Calculated properties

Calculations on Pt2Cu5Au2 [C2/m] with r²SCAN yield a d_NN(Cu–Cu) of 2.56 Å, a nearest-neighbour bond length d(Cu–Au) of 2.58 Å and a nearest-neighbour bond length d(Pt–Cu) of 2.59 Å.
With r2SCAN+rVV10, we obtain for americium triiodide (AmI3) [Cmcm] a nearest-neighbour bond length d(Am–I) of 3.12 Å.
With r2SCAN+rVV10, we obtain for C13H14N4S [Pc] a nearest-neighbour bond length d(H–N) of 1.03 Å, a nearest-neighbour bond length d(C–H) of 1.08 Å, a nearest-neighbour bond length d(C–N) of 1.34 Å, a d_NN(C–C) of 1.39 Å and a nearest-neighbour bond length d(C–S) of 1.70 Å.
With r²SCAN, we obtain for Ba12Ag6Ga [Im-3] a d_NN(Ag–Ag) of 2.82 Å, a nearest-neighbour bond length d(Ba–Ag) of 3.33 Å and a nearest-neighbour bond length d(Ba–Ga) of 4.03 Å.